Computed values

compound; symmetry; system; theory; result
Ti14V8SiCH3Se42; P3; -; r2SCAN+rVV10; "ρ 5.01 g/cc; energy above the convex hull of competing phases 66 meV per atom; E_coh 4.55 eV/atom; density of states at the Fermi energy 0.34 per eV per atom"
silicon monoselenide (SiSe); Pnma; without spin polarization; DFT (r2SCAN); calculated smallest valence-to-conduction band separation at the same k-point 0.88 eV
AlPoI; Pnma; -; r2SCAN+rVV10; bulk modulus B 18 GPa
WPt3; C2/m; (112) slab; DFT (r2SCAN); surface energy σ 2.14 J m-2
SrCuMg30O32; P4/mmm; -; r2SCAN+U; cell volume per atom 9.6 Å³/atom
Ni5ZnIn2N2; I4/mmm; -; revTPSS; calculated energy band gap 0.00 eV
LiCrF6; Pna21; (210) slab; r2SCAN+U+rVV10; surface energy σ 0.21 J m-2
HfZr3O8; P1; -; DFT (r2SCAN); "ρ 7.09 g/cc; energy above the convex hull of competing phases 18 meV per atom; E_coh 7.59 eV/atom"
K6Si2H5S4F; P21; -; hybrid DFT (HSE06); total magnetic moment per atom 0.00 μB/atom
Cs2SiP2; Ibam; -; hybrid DFT (HSE06); total magnetic moment per atom 0.00 μB/atom
KZr2SbTe2; P-3m1; -; r2SCAN+rVV10; formation energy from the elements -1.04 eV/atom
Cr4AlB5; Cmcm; -; DFT (r2SCAN); "largest atomic magnetic moment 1.66 μ_B; energy of the lowest non-ferromagnetic order relative to the ferromagnetic state -22 meV per magnetic atom"
Cu3SeCl2; Imm2; (010) slab; DFT (r2SCAN); surface energy σ 0.10 J m-2
Hf2NbO2N3; Cmcm; -; hybrid DFT (HSE06); "calculated smallest valence-to-conduction band separation at the same k-point 2.58 eV; calculated Eg (with SOC) 2.59 eV; ρ 8.09 g/cc; energy above the convex hull of competing phases 33 meV per atom"
PdPt3Sn4S4; P-1; -; r2SCAN+rVV10; total magnetic moment per atom 0.00 μB/atom
nickel(II) metavanadate (NiV2O6); Pmma; -; r2SCAN+U; formation energy from the elements -2.08 eV/atom